{"formula": "4H-Ge(10-10) slab", "sg": "P63/mmc", "case": "H-terminated 3.5 Å slab", "xc": "DFT-PBEsol", "surface energy referenced to the bulk and molecular H2 [J/m^2]": 0.267}
{"formula": "SiGe(001) slab", "sg": "C2/c", "case": "H-terminated 5.6 Å slab", "xc": "DFT-PBEsol", "surface energy referenced to the bulk and molecular H2 [J/m^2]": 0.433}